Computed values

Task: estimate the r2SCAN+rVV10 result for SrCd2Ge2 (I4/mmm).
Answer: total magnetic moment per atom 0.0 μ_B/atom

Q: What does DFT (r2SCAN) give for PdPt3S4 (Pmmm) (temperature: 300)?
A: The r2SCAN-BTE orientationally averaged lattice thermal conductivity at 300 K in the isotopically pure limit is 52.92 W/m·K, the relative coherence contribution to the lattice thermal conductivity at 300 K (BTE, r2SCAN) is 0.0 % and the r2SCAN BTE 4ph share of heat-carrying phonon scattering at T = 300 K is 8 %.

Task: estimate the G₀W₀@r2SCAN (with r2SCAN's spin-orbit coupling added) result for In3PO4 (P6_3).
Answer: calculated min. direct gap (G0W0, incl. SOC) 2.39 eV and calculated E_g,dir − E_g (G0W0+SOC) 0.94 eV

Q: What does DFT (r2SCAN) give for YAuAs (P6_3/mmc)?
A: The atomic volume is 22 Å^3/atom.

Task: estimate the DFT (r2SCAN) result for BaLaCd2Ge2 (P-3m1).
Answer: current spin polarisation (positive for majority spin) 12 %

Task: estimate the hybrid DFT (HSE06) result for BaAsS3 (P2_1/c).
Answer: calculated bandgap energy 3.3 eV

Task: estimate the hybrid DFT (HSE06) result for CuAuI2 (Cccm).
Answer: calculated minimum direct band gap 2.83 eV

Task: estimate the DFT (r2SCAN) result for rock-salt YO.
Answer: mass density 6.32 g/cm³, energy relative to competing phases 233 meV per atom, E_coh 6.47 eV per atom and N(E_F) 0.39 per eV per atom

Task: estimate the DD-r2SCANH result for LiTbCr2O8 (P-4n2) (remark: 4f levels left out).
Answer: E_g^dir − E_g (DD-r2SCANH) 0.10 eV

Task: estimate the a calculation of effective masses (r2SCAN on HSE06's structure, without spin-orbit coupling) result for Ca2Si (Fm-3m).
Answer: ⟨m_h*⟩ 2.21 m_e, electron density-of-states effective mass 0.97 m_e, m*_e along the lightest axis 0.49 m_e, heaviest principal electron mass 0.49 m_e, vertical energy gap from the conduction band edge to the next band up 1.34 eV and hole density-of-states effective mass 20.34 m_e

Task: estimate the hybrid DFT (HSE06) result for LuMgCuAs2 (P3m1).
Answer: total magnetic moment per atom 0.0 μ_B/atom

Task: estimate the r2SCAN+rVV10 result for CaAl2Si2 (P-3m1).
Answer: enthalpy of formation -0.4 eV per atom

Q: What does hybrid DFT (HSE06) give for LiBeP (P4/nmm)?
A: The calculated minimum direct band gap is 2.24 eV.

Task: estimate the DFT (r2SCAN) result for Yb2Ag7 (Cmcm).
Answer: mass density 10.10 g/cm³, energy relative to competing phases -29 meV per atom, E_coh 2.91 eV per atom and N(E_F) 0.57 per eV per atom

Task: estimate the PBE+D3 result for ZrIBr (P21/m).
Answer: atomic volume 28 Å^3/atom

Task: estimate the DFT (r2SCAN) result for Na2O (P6_3mc).
Answer: mass density 2.48 g/cm³ and E_coh 2.97 eV per atom
When Na2O (Fm-3m) is measured, the density is 2.36 g/cm³ and the cohesive energy is 3.03 eV per atom (heats of formation).